Computed values

Ag2SiSe3 (Cmc21), (010) surface, 10.8 Å film; DFT (LDA); electron affinity: 4.59 eV
CdTe (cadmium telluride) (Pbca), (010) slab, 9.2 Å thick film; DFT-r2SCAN; electron affinity: 3.61 eV; vs lab value: CdTe (F-43m): electron affinity 4.28 eV (p-type)
high-pressure uranium(VI) oxide, (100) slab, 7.8 Å thick film; r2SCAN+rVV10; electron affinity: 5.82 eV
AuLiS2 (C2/m), (100) slab, 6.7 Å thick film; MS0; electron affinity: 5.01 eV
HgCsBrI2 (P2_1/m), (110) slab, 10.2 Å thick film; DFT (LDA); electron affinity: 4.09 eV
LaSF (lanthanum fluorosulfide) (P-6m2), (11-20) slab, 16.4 Å thick film; r2SCAN+rVV10; electron affinity: 3.15 eV
SnFr2I4, (100)-oriented film, slab thickness of about 9 Å, surface indexed in the ordered cell; TASK; electron affinity: 2.80 eV
B3P2As (P3m1), (11-20) slab, 8.1 Å thick film; SCAN+rVV10; electron affinity: 5.00 eV